According to r2SCAN, an O atom (bonded to 3 Ga; 2.86 Å from the defect) at an O vacancy with one H 3.0 Å away (charge -1; as H on metal; the missing O was bonded to 3 Ga; the metals nearest to the vacant site are Ga at 1.4 Å, Ga at 1.7 Å, Ga at 2.2 Å, Ga at 3.5 Å and Ga at 3.5 Å) in amorphous InGaO_x (In/Ga = 1/5) (remark: such values missed their lab check; a learned potential made the glass; metals trap two of the electrons, and in HSE06 such forms are almost never as stable as charge +1; includes a lasting rearrangement of the glass) has a quadrupole coupling C_Q of ¹⁷O of 4.85 MHz and a field-gradient asymmetry η of 0.51.

At the r2SCAN level, an O atom (bonded to 1 In and 3 Zn; 3.06 Å from the defect) at an O vacancy (charge +2; the missing O was bonded to 2 In and 2 Zn; nearest metals Zn at 2.3 Å, Zn at 2.3 Å, In at 2.7 Å, In at 3.0 Å and Zn at 3.0 Å) in amorphous InZnO_x (In/Zn = 1/2) (remark: such values missed their lab check; a learned potential made the glass) shows a quadrupole coupling C_Q of ¹⁷O of -1.31 MHz and a field-gradient asymmetry η of 0.75.